formula, symmetry, functional, N(EF) [per eV per atom]
TiV2Al, F-43m, r2SCAN, 0.83
Sr2CaPt2, "Immm, no. 71", r2SCAN, 0.37
SrCuZn3, "Cmcm, no. 63", r2SCAN, 0.52
AuSb4Te7, P-3m1, r2SCAN+rVV10, 0.29
Zr2TiAgN, P4/mmm, r2SCAN, 0.44
Ca3Au2Zn, "P4/mmm, no. 123", r2SCAN, 0.70
Sc2Zr2Ag, "I4/mmm, no. 139", r2SCAN, 1.36
CuZn5, "Cm, no. 8", r2SCAN, 0.18
LiAg3Cl6, "Cmmm, no. 65", r2SCAN, 0.25
Sc4AgGaAl2, "R-3m, no. 166", r2SCAN, 0.71
MoPd3Cu2, "P4/mmm, no. 123", r2SCAN, 0.62
Mn3O5F, P2/m, r2SCAN+U, 0.16
ScTaRh6, Fm-3m, r2SCAN, 0.58
Fe2RuZnN, "P4/mmm, no. 123", r2SCAN, 0.55
Zr2MoGa, "P4/mmm, no. 123", r2SCAN, 0.52
ordered Hf0.75Zr0.25Ir3, "P4/mmm, no. 123", r2SCAN, 0.67